| formula | case | theory | remark | result |
|---|---|---|---|---|
| hydrogen-terminated Si(001)-2×1 surface with SB steps in the non-rebonded configuration | reaction Si2H6(g) + H* → Si2H5* + H2(g) (exchange with a surface group; the molecule's Si atom gives one of its own H atoms to the leaving group, and takes the surface's) at a surface Si atom at a step's edge, 4.73 nm² cell | transition-state theory on rev-vdW-DF2//r2SCAN+rVV10 | not checked against measurements | log k (base 10, s⁻¹) referenced to the adsorbed state, T = 800 °C 4.6 |
| surface reaction cyclo[CH(SiCl)CHCHCHCH](ads) → cyclo[CH(Si)CHCHCHCH](ads) + Cl(ads) on PtSi(011) (Si termination, b < a < c setting) | - | rev-vdW-DF2 | this method missed its lab check; only an estimate, as no saddle converged | reaction barrier measured from the adsorbed reactant 0.46 eV |